DFT results

Task: estimate the r2SCAN result for CaYRh2 (P4/mmm).
Answer: yttrium 4d occupation number per atom 2.0, centroid of the occupied Y 4d PDOS (E_F = 0) -2.22 eV, rhodium 4d occupation number per atom 8.7 and centroid of the occupied Rh 4d PDOS (E_F = 0) -1.92 eV

Task: estimate the r2SCAN result for Ti₃WC₄ (R-3m).
Answer: titanium 3d occupation number per atom 2.7, centroid of the occupied Ti 3d PDOS (E_F = 0) -3.73 eV, tungsten 5d occupation number per atom 4.6, carbon 2p occupation number per atom 3.4 and centroid of the occupied C 2p PDOS (E_F = 0) -4.04 eV

Task: estimate the r²SCAN+rVV10 result for C10H10N2NaO4ReS2 (P-1).
Answer: nitrogen 2p occupation number per atom 3.7, centroid of the occupied N 2p PDOS (E_VBM = 0) -5.14 eV, hydrogen 1s occupation number per atom 0.6, centroid of the occupied H 1s PDOS (E_VBM = 0) -6.25 eV, sulfur 3p occupation number per atom 4.3 and centroid of the occupied S 3p PDOS (E_VBM = 0) -2.84 eV

Task: estimate the r2SCAN result for La₄Zn₂In (R-3m).
Answer: indium 5s occupation number per atom 1.2, centroid of the occupied In 5s PDOS (E_F = 0) -5.31 eV, indium 5p occupation number per atom 2.2 and centroid of the occupied In 5p PDOS (E_F = 0) -1.46 eV

Q: What does r2SCAN give for Ta₁₂Sn₃Sb (Pmmm)?
A: The tantalum 5d occupation number per atom is 4.1, the centroid of the occupied Ta 5d PDOS (E_F = 0) is -1.91 eV, the tin 5s occupation number per atom is 1.2, the centroid of the occupied Sn 5s PDOS (E_F = 0) is -8.62 eV, the tin 5p occupation number per atom is 3.0 and the centroid of the occupied Sn 5p PDOS (E_F = 0) is -3.56 eV.

Q: What does r2SCAN give for TiNbZn (Fmm2)?
A: The titanium 3d occupation number per atom is 3.0, the centroid of the occupied Ti 3d PDOS (E_F = 0) is -1.38 eV, the niobium 4d occupation number per atom is 4.5, the centroid of the occupied Nb 4d PDOS (E_F = 0) is -1.83 eV, the zinc 3d occupation number per atom is 9.9 and the centroid of the occupied Zn 3d PDOS (E_F = 0) is -7.30 eV.

Task: estimate the r²SCAN+U result for ZnMnTa2O8 (C2).
Answer: oxygen 2p occupation number per atom 4.9 and centroid of the occupied O 2p PDOS (E_VBM = 0) -2.69 eV

Q: What does r²SCAN+rVV10 give for C₁₆H₁₅BrN₂O₂ (Cc)?
A: The nitrogen 2p occupation number per atom is 3.5, the centroid of the occupied N 2p PDOS (E_VBM = 0) is -6.05 eV, the bromine 4p occupation number per atom is 5.0 and the centroid of the occupied Br 4p PDOS (E_VBM = 0) is -3.12 eV.

Q: What does r2SCAN give for TaNbIn (I4mm)?
A: The tantalum 5d occupation number per atom is 3.9, the centroid of the occupied Ta 5d PDOS (E_F = 0) is -1.68 eV, the niobium 4d occupation number per atom is 4.3, the centroid of the occupied Nb 4d PDOS (E_F = 0) is -1.68 eV, the indium 5s occupation number per atom is 1.0 and the centroid of the occupied In 5s PDOS (E_F = 0) is -6.24 eV.

Q: What does r2SCAN give for Ti₃NiIr₂Zn₂Al (Amm2)?
A: The titanium 3d occupation number per atom is 3.0, the centroid of the occupied Ti 3d PDOS (E_F = 0) is -2.07 eV, the nickel 3d occupation number per atom is 8.9, the centroid of the occupied Ni 3d PDOS (E_F = 0) is -2.03 eV, the iridium 5d occupation number per atom is 8.0 and the centroid of the occupied Ir 5d PDOS (E_F = 0) is -3.28 eV.

Q: What does r2SCAN give for TiAsTe (Immm)?
A: The titanium 3d occupation number per atom is 2.9, the centroid of the occupied Ti 3d PDOS (E_F = 0) is -1.99 eV, the arsenic 4s occupation number per atom is 1.7, the centroid of the occupied As 4s PDOS (E_F = 0) is -11.05 eV, the arsenic 4p occupation number per atom is 3.6 and the centroid of the occupied As 4p PDOS (E_F = 0) is -3.30 eV.

Q: What does r²SCAN+rVV10 give for C₈H₁₀CuN₆S₂ (P-1)?
A: The hydrogen 1s occupation number per atom is 0.6, the centroid of the occupied H 1s PDOS (E_VBM = 0) is -6.16 eV, the sulfur 3p occupation number per atom is 4.3 and the centroid of the occupied S 3p PDOS (E_VBM = 0) is -1.95 eV.

Task: estimate the r2SCAN result for Ir₂Al₈Ge (C2/m).
Answer: germanium 4p occupation number per atom 2.8 and centroid of the occupied Ge 4p PDOS (E_F = 0) -4.15 eV

Q: What does r2SCAN give for HfZrMoPt (F-43m)?
A: The platinum 5d occupation number per atom is 8.8 and the centroid of the occupied Pt 5d PDOS (E_F = 0) is -4.47 eV.

Task: estimate the r2SCAN result for MoCr₄Ir (F-43m).
Answer: molybdenum 4d occupation number per atom 5.2, centroid of the occupied Mo 4d PDOS (E_F = 0) -2.48 eV, chromium 3d occupation number per atom 5.1, centroid of the occupied Cr 3d PDOS (E_F = 0) -2.30 eV, iridium 5d occupation number per atom 7.8 and centroid of the occupied Ir 5d PDOS (E_F = 0) -3.50 eV

Q: What does r2SCAN give for Y₄Ga₃Sn (Pmm2)?
A: The yttrium 4d occupation number per atom is 2.0, the centroid of the occupied Y 4d PDOS (E_F = 0) is -1.66 eV, the gallium 4s occupation number per atom is 1.1, the centroid of the occupied Ga 4s PDOS (E_F = 0) is -6.18 eV, the gallium 4p occupation number per atom is 2.4 and the centroid of the occupied Ga 4p PDOS (E_F = 0) is -1.90 eV.

Q: What does r2SCAN give for BaLaAu (Cmcm)?
A: The gold 5d occupation number per atom is 9.7 and the centroid of the occupied Au 5d PDOS (E_F = 0) is -4.53 eV.

Q: What does r2SCAN give for CaZn₂Al₂ (P4/nmm)?
A: The zinc 3d occupation number per atom is 9.9, the centroid of the occupied Zn 3d PDOS (E_F = 0) is -7.57 eV, the aluminum 3p occupation number per atom is 3.1 and the centroid of the occupied Al 3p PDOS (E_F = 0) is -2.63 eV.

Task: estimate the r2SCAN result for NaCeO(AsO₄) (C2/c).
Answer: cerium 5d occupation number per atom 1.4, centroid of the occupied Ce 5d PDOS (E_VBM = 0) -2.67 eV, cerium 4f occupation number per atom 0.9, centroid of the occupied Ce 4f PDOS (E_VBM = 0) -1.07 eV, arsenic 4s occupation number per atom 0.5 and centroid of the occupied As 4s PDOS (E_VBM = 0) -7.93 eV

Task: estimate the r2SCAN result for Sc2(SeO3)3·3H2O (R3c).
Answer: scandium 3d occupation number per atom 1.1, centroid of the occupied Sc 3d PDOS (E_VBM = 0) -3.00 eV, hydrogen 1s occupation number per atom 0.4, centroid of the occupied H 1s PDOS (E_VBM = 0) -7.14 eV, selenium 4p occupation number per atom 2.1 and centroid of the occupied Se 4p PDOS (E_VBM = 0) -4.38 eV

Q: What does r²SCAN+U give for Na₉U₃Si₄O₂₀F₂ (P2/m)?
A: The uranium 6d occupation number per atom is 1.7, the centroid of the occupied U 6d PDOS (E_VBM = 0) is -5.10 eV, the uranium 5f occupation number per atom is 2.5, the centroid of the occupied U 5f PDOS (E_VBM = 0) is -3.23 eV, the silicon 3p occupation number per atom is 0.9 and the centroid of the occupied Si 3p PDOS (E_VBM = 0) is -5.81 eV.

Q: What does r²SCAN+rVV10 give for C₇H₅BrCl₂O₂ (P-1)?
A: The bromine 4p occupation number per atom is 5.0, the centroid of the occupied Br 4p PDOS (E_VBM = 0) is -3.05 eV, the chlorine 3p occupation number per atom is 5.0 and the centroid of the occupied Cl 3p PDOS (E_VBM = 0) is -3.89 eV.

Q: What does r²SCAN+U+rVV10 give for MoF5 (C2/c)?
A: The molybdenum 4d occupation number per atom is 3.1, the centroid of the occupied Mo 4d PDOS (E_VBM = 0) is -5.18 eV, the fluorine 2p occupation number per atom is 5.4 and the centroid of the occupied F 2p PDOS (E_VBM = 0) is -4.21 eV.

Task: estimate the r2SCAN result for Gd₃NiGa₅ (P-62m).
Answer: gadolinium 5d occupation number per atom 2.2, centroid of the occupied Gd 5d PDOS (E_F = 0) -2.36 eV, gadolinium 4f occupation number per atom 7.0, centroid of the occupied Gd 4f PDOS (E_F = 0) -5.17 eV, nickel 3d occupation number per atom 8.8 and centroid of the occupied Ni 3d PDOS (E_F = 0) -2.07 eV

Task: estimate the r2SCAN result for V₁₂NiGe₃ (Pmmm).
Answer: germanium 4p occupation number per atom 3.3 and centroid of the occupied Ge 4p PDOS (E_F = 0) -3.75 eV

Task: estimate the r2SCAN result for K2ZrSi3O9 (P63/m).
Answer: potassium 3p occupation number per atom 6.0, centroid of the occupied K 3p PDOS (E_VBM = 0) -11.43 eV, zirconium 4d occupation number per atom 1.7, centroid of the occupied Zr 4d PDOS (E_VBM = 0) -3.05 eV, silicon 3p occupation number per atom 0.9 and centroid of the occupied Si 3p PDOS (E_VBM = 0) -4.06 eV

Task: estimate the r2SCAN result for Sc₅TiAl₆ (Immm).
Answer: scandium 3d occupation number per atom 2.0, centroid of the occupied Sc 3d PDOS (E_F = 0) -1.96 eV, titanium 3d occupation number per atom 3.0, centroid of the occupied Ti 3d PDOS (E_F = 0) -1.63 eV, aluminum 3p occupation number per atom 2.4 and centroid of the occupied Al 3p PDOS (E_F = 0) -2.89 eV

Task: estimate the r2SCAN result for ZrAsP (P4/nmm).
Answer: zirconium 4d occupation number per atom 3.1, centroid of the occupied Zr 4d PDOS (E_F = 0) -3.15 eV, arsenic 4s occupation number per atom 1.6, centroid of the occupied As 4s PDOS (E_F = 0) -10.78 eV, arsenic 4p occupation number per atom 3.6 and centroid of the occupied As 4p PDOS (E_F = 0) -2.79 eV

Q: What does r2SCAN give for WMoCr14 (P4/mmm)?
A: The tungsten 5d occupation number per atom is 5.0, the centroid of the occupied W 5d PDOS (E_F = 0) is -2.86 eV, the molybdenum 4d occupation number per atom is 5.3, the centroid of the occupied Mo 4d PDOS (E_F = 0) is -2.85 eV, the chromium 3d occupation number per atom is 5.0 and the centroid of the occupied Cr 3d PDOS (E_F = 0) is -2.50 eV.

Q: What does r2SCAN give for Ti₂W (P-3m1)?
A: The titanium 3d occupation number per atom is 2.9, the centroid of the occupied Ti 3d PDOS (E_F = 0) is -1.32 eV, the tungsten 5d occupation number per atom is 5.2 and the centroid of the occupied W 5d PDOS (E_F = 0) is -1.70 eV.

Task: estimate the r²SCAN+rVV10 result for TlLuMnSe₃ (Cmcm).
Answer: manganese 3d occupation number per atom 5.4, centroid of the occupied Mn 3d PDOS (E_VBM = 0) -2.72 eV, selenium 4p occupation number per atom 4.7 and centroid of the occupied Se 4p PDOS (E_VBM = 0) -2.37 eV

Task: estimate the r2SCAN result for RuRhCuGe (F-43m).
Answer: ruthenium 4d occupation number per atom 7.6, centroid of the occupied Ru 4d PDOS (E_F = 0) -2.32 eV, rhodium 4d occupation number per atom 8.4, centroid of the occupied Rh 4d PDOS (E_F = 0) -2.73 eV, copper 3d occupation number per atom 9.7 and centroid of the occupied Cu 3d PDOS (E_F = 0) -2.81 eV